DFT results

Within optB88-vdW//rev-vdW-DF2, *Pt(CH$_{2}$CHCH$_{2}$)$_{2}$ → *Pt(CH$_{2}$CHCH$_{2}$)(CH$_{2}$CCH$_{2}$) + *H over Pt(111) (remark: this method puts whole depositions too far uphill) is found to have a reaction energy at infinite separation of the adsorbed species of 0.11 eV.

Within optB88-vdW//rev-vdW-DF2, the reaction Ru(chd)(CO)* → Ru(chd)* + CO* on Al/Ru-terminated RuAl(110) (chd: 1,3-cyclohexadiene) (remark: this method puts whole depositions too far uphill) is found to have a reaction energy at infinite separation of the adsorbed species of -0.21 eV.

Within r²SCAN+rVV10, the etch step (*Ge)2GeF2 + F(g) → (*Ge)GeF3 + *Ge• (F• breaking the Ge-Ge back bond; once the site has reacted with 1 F2) on Ge(100)-(2×1):F with one F on each dimer atom (1.28 nm² cell) (remark: not checked against measurements; its electronic state is in doubt) is found to have a reaction energy ΔE$_{r}$ from the isolated reactants to the product of -3.13 eV.

Within HSE06-D3(BJ)//r²SCAN+rVV10, the reaction O-Zr(NEtMe)3* → O-Zr(NEtMe)(NMeCHMe)* + HNEtMe (hydrogen transfer between ligands; following O-H* + Zr(NEtMe)4 → O-Zr(NEtMe)3* + HNEtMe; the grafted Zr is bonded to one O and one OH of the surface) on SiO$_{2}$(101) (α-cristobalite, 4.9 single silanols/nm²) (1.63 nm² cell) (remark: not checked against measurements; other bonds change too) is found to have a reaction energy ΔE with the products at infinite separation of 1.67 eV, a surface reaction energy before desorption of the gaseous product of 0.46 eV and a ΔE$_{des}$ (gaseous product) of 1.21 eV.

Within optB88-vdW//rev-vdW-DF2, the reaction Rh(EtCp)(cod)* + O* → Rh(cyclo[C(CHCH3)CHCHCHCH])(cod)* + OH* on Rh(211) (cod: 1,5-cyclooctadiene) (remark: this method puts whole depositions too far uphill; an adsorbate's ring lies on the surface, and has nearly left its metal; a bond is so stretched that an adsorbate may be little more than its pieces) is found to have a reaction energy at infinite separation of the adsorbed species of -1.21 eV.

the elementary step OCCH$_{2}$CC(O)O* + * → CH$_{2}$CC(O)O* + CO* on Ir(100) was studied in optB88-vdW//rev-vdW-DF2 (remark: not checked against measurements), where its reaction energy at infinite separation of the adsorbed species equals -0.80 eV.

Within r²SCAN+rVV10//rev-vdW-DF2, the process Hf(NH$_{3}$)I$_{2}$(a) → Hf(NH$_{2}$)(HI)I(a) at the Hf/N-terminated HfN(100) surface (remark: this method puts whole depositions too far uphill) is found to have a reaction energy at infinite separation of the adsorbed species of 1.43 eV.

The etch step (*Si)3CH + Br(g) → (*Si)3C• + HBr(g) (Br• taking H) on monolayer-H-covered 4H-SiC(000-1), one H per top-layer C atom (0.98 nm² cell) was studied in RPBE//r²SCAN+rVV10 (remark: not checked against measurements; on the hexagonally stacked one of this polytype's two terraces; without the halogen atom's spin-orbit coupling), where its reaction energy at infinite separation of both reactants and products equals 0.37 eV.

Within rev-vdW-DF2, TiF$_{3}$* → TiF$_{2}$* + F* on Si/Ti-terminated Ti$_{5}$Si$_{3}$(0001) (remark: this method puts whole depositions too far uphill; the program warned about an electronic state) is found to have a reaction energy at infinite separation of the adsorbed species of -0.44 eV.

The reaction AsH3(g) → AsH2* + H* (dissociative adsorption; AsH2 goes to the Al rest atom and H to the Al adatom) at an adatom and the nearest rest atom (bare Al and bare Al) on clean 2×2-reconstructed AlN(0001) with aluminum adatoms (1.00 nm² cell) was studied in rev-vdW-DF2//r²SCAN+rVV10 (remark: not checked against measurements; one fragment hasn't reached its own site; other bonds change too), where its ΔE from reactants at infinite separation to product equals -2.02 eV.

Within RPBE//rev-vdW-DF2, the reaction Ni(C2H5)Cl* + H* → NiCl* + C2H6* on Al-terminated Ni2Al3(10-11) (remark: this method puts whole depositions too far uphill) is found to have a reaction energy at infinite separation of the adsorbed species of -0.21 eV.

Within rev-vdW-DF2//r²SCAN+rVV10, the reaction O-H* + O-Zr(NEt2)3* → (O)2Zr(NEt2)2* + HNEt2 (later ligand exchange; following O-H* + Zr(NEt2)4 → O-Zr(NEt2)3* + HNEt2; the grafted Zr is bonded to two O of the surface) on hydroxylated ZrO$_{2}$(-111) of the monoclinic phase, with 4.5 bridging OH groups per nm² (1.33 nm² cell) (remark: not checked against measurements; other bonds change too) is found to have a reaction energy ΔE with the products at infinite separation of 1.06 eV and a ΔE$_{des}$ (gaseous product) of 0.47 eV.

Within optB88-vdW//rev-vdW-DF2, the elementary step HF* → F* + H* on the Si-terminated Mo$_{3}$Si(110) surface bearing 17.7 pre-adsorbed F per nm² (1.35 nm² cell) (remark: not checked against measurements; the surface itself rearranges; the layer rearranges into a higher form than its reference, and a lower one may exist) is found to have a reaction energy at infinite separation of the adsorbed species of 0.16 eV.

the surface reaction AlH$_{2}$(hfac)(ads) → AlH$_{2}$(ads) + hfac(ads) on Cu(111) (hfac: hexafluoroacetylacetonate) was studied in r²SCAN+rVV10//rev-vdW-DF2 (remark: this method puts whole depositions too far uphill; a bond is so stretched that an adsorbate may be little more than its pieces), where its reaction energy at infinite separation of the adsorbed species equals 1.60 eV.

the reaction Mo(CH3C(CH2)(CH3)N)((CH3)3CN)(N(CH3)2)2* → Mo((CH3)3CN)(N(CH3)2)2* + CH3C(CH2)(CH3)N* on Si-terminated Mo5Si3(110) was studied in rev-vdW-DF2 (remark: this method puts whole depositions too far uphill), where its reaction energy at infinite separation of the adsorbed species equals -1.21 eV.

the reaction NH3* → NH2* + H* on Mo(321) precovered with 3.0 (CH3)3CN per nm² (1.67 nm² cell) was studied in RPBE//rev-vdW-DF2 (remark: not checked against measurements; the layer rearranges into a lower form than its reference; the layer has a lower arrangement that the search missed; the search may have missed a lower arrangement of the layer), where its reaction energy at infinite separation of the adsorbed species equals -1.35 eV.

Within optB88-vdW//rev-vdW-DF2, the surface reaction MoCl$_{4}$_ads → MoCl$_{3}$_ads + Cl_ads on tetragonal MoSi$_{2}$(110) terminated by both Mo and Si atoms (remark: this method puts whole depositions too far uphill) is found to have a reaction energy at infinite separation of the adsorbed species of 0.33 eV.

The reaction GaCH3(g) + NH2* → NH(GaH(CH3))* (insertion in a surface bond) at a surface In atom on H-passivated InN(0001), except at the reaction site (H on three top atoms in four, a neighbouring In bears H, 1.30 nm² cell) was studied in r²SCAN+rVV10 (remark: not checked against measurements; the surface rearranged as it relaxed), where its overall reaction energy, from the separated reactants to the product equals -1.82 eV.

Within rev-vdW-DF2//r²SCAN+rVV10, the etch step (*N)2(*NH)SiCl + HF(g) + NH3(g) → (*N)2SiClF + *NH2 + NH3(g) (HF breaking the Si-N back bond (to *NH), with NH3 as the proton's relay) on β-Si$_{3}$N$_{4}$(0001) with Cl and NH coverages of 6.0 and 6.0 nm⁻² (1.50 nm² cell) (remark: not checked against measurements; other bonds change too; the path runs on past a lower adduct) is found to have an energy of reaction for infinitely separated reactants and products of 1.25 eV, an E(adsorbed products) − E(separated reactants) of 1.05 eV and an E$_{des}$ of the gaseous product of 0.20 eV.

Within optB88-vdW//rev-vdW-DF2, the loss of one H atom from adsorbed HCOOH to the Ru(0001) surface, leaving COOH* and H*, at a C$_{2}$H$_{5}$ precoverage of 4.9 per nm² (1.02 nm² cell) (remark: not checked against measurements; the layer has a lower arrangement that the search missed; the search may have missed a lower arrangement of the layer) is found to have a reaction energy at infinite separation of the adsorbed species of -0.70 eV.

The ligand transfer O* + SOBr2 → O-SOBr* + Br*, which hands Br to a top In atom (originally bonded to 5 O) on bare bixbyite In2O3(111) (1.78 nm² cell) was studied in RPBE//r²SCAN+rVV10 (remark: not checked against measurements; the ligand ends on another atom), where its reaction energy relative to the separated reactants, at the most favorable site found equals -1.35 eV.

Within RPBE//rev-vdW-DF2, the reaction TiBr2* → TiBr* + Br* on Si/Ti-terminated C54-TiSi2(131) (axes a < b < c) (remark: this method puts whole depositions too far uphill) is found to have a reaction energy at infinite separation of the adsorbed species of 0.72 eV.

Within rev-vdW-DF2//r²SCAN+rVV10, the reaction Ru(dmbd)(CO)3 → Ru(dmbd)(CO)2* + CO* (dissociative adsorption; dmbd = 2,3-dimethylbutadiene) on pristine Ta(110) surface (1.23 nm² cell) (remark: not checked against measurements) is found to have a reaction energy relative to the separated reactants, product at the best site found of -7.49 eV.

the reaction SiBrI2* → SiBrI* + I* on Sc/Si-terminated ScSi(010) (axes c < a < b) was studied in optB88-vdW//rev-vdW-DF2 (remark: not checked against measurements), where its reaction energy at infinite separation of the adsorbed species equals -1.04 eV.